Computed values

DD-PBE0 on HSE06 geometries gives Hf on Y's site next to Hf on Y's site in cubic Y2O3 (Ia-3) (charge -1, spin 1/2, on the Y site with 6 O at a mean 2.28 Å and the Y site with 6 O at a mean 2.28 Å, about C1 symmetry, nucleus: Y with 6 O at 2.22 to 2.40 Å, 3.8 Å from the atom with the most spin) (remark: hardly checked against measurements for such a metal; the orbital term is left out, and may be large; the isotropic part lacks core polarization) a ⁸⁹Y Fermi contact coupling a_iso of -27.1 MHz and a ⁸⁹Y dipolar hyperfine coupling constant T (A∥ = A_iso + 2T) of -3.10 MHz.

r²SCAN on HSE06 geometries predicts that an Y–F defect pair (Y_Zr–F_O) in hafnium zirconate (Pc) (polar orthorhombic phase, Hf and Zr in alternate (001) planes, charge +1, spin 1/2, on the O site with 1 Hf and 2 Zr at a mean 2.11 Å, about C1 symmetry, nucleus: Y with 1 F at 2.20 Å and 6 O at 2.20 to 2.37 Å, part of the defect, 2.37 Å from the atom with the most spin) (remark: a lower, rearranged state exists; the isotropic part lacks core polarization) has a ⁸⁹Y Fermi contact coupling a_iso of 1.66 MHz and a ⁸⁹Y dipolar hyperfine coupling constant T (A∥ = A_iso + 2T) of -0.55 MHz.